Σ3 (111)[1-10] symmetric tilt grain boundary of CsCl-structured RuAl with substitutional W on Ru sites (3.24 solute atoms/nm²) was studied in r2SCAN, where its shortest W-Ru distance equals 2.37 Å, its shortest W-Al distance equals 2.64 Å, its Bader charge of the W solute equals -0.29 e and its expansion normal to the boundary, relative to the clean one equals 0.09 Å.